Simulation summary

Formula; System; Theory; Remark; Local magnetic moment on the Au atom in charge state 0, within its PAW sphere [μB]; Local magnetic moment on the Au atom in charge state -2, within its PAW sphere [μB]
hafnon (HfSiO4); Au substituting for Hf (Au_Hf); r²SCAN; the spin is unsure; 0.36; 0.65